Calculated properties

- ordered Cd0.8Zn0.2Se (space group Cmc2_1), (110) face: r2SCAN+rVV10 surface energy 0.45 J/m²
- Pd2PtCu (space group Cmmm), (021) face: r2SCAN meta-GGA surface energy 1.64 J/m²
- TlFeO3 (space group Pnma), (100) face: r2SCAN+U surface energy 1.07 J/m²
- Dy4CoCd (space group F-43m), (100) face, NM calculation: r2SCAN meta-GGA surface energy 1.20 J/m²